Simulation summary

## tetragonal Cu$_2$CrO$_5$ in I4$_1$/a, No. 88
DFT-r2SCAN results
computed E$_{gap}$: 0.83 eV

## rhombohedral ScAlCO in R$\bar{3}$m, No. 166
DFT-r2SCAN results
computed E$_{gap}$: 0.62 eV

## ReCoNi4 in P-6
DFT-r2SCAN results
computed E$_{gap}$: 0.00 eV

## TlSr2Ta3O11 in P63/m
DFT-HSE06 results
computed E$_{gap}$: 4.54 eV

## rhombohedral strontium hafnium oxide (SrHfO$_3$) in R$\bar{3}$, No. 148, start: r²SCAN
GW (G0W0@r2SCAN) results
computed E$_{gap}$: 6.69 eV
measured: SrHfO3 (cubic perovskite, Pm-3m): band gap = 6.1 eV

## Cl6KTi3 in R-3
DFT-HSE06 results
computed E$_{gap}$: 0.58 eV

## TiAl2 in P63/mmc
DFT-r2SCAN results
computed E$_{gap}$: 0.00 eV

## orthorhombic In$_4$Sb$_3$P in Pmm2, No. 25
DFT-HSE06 results
computed E$_{gap}$: 0.27 eV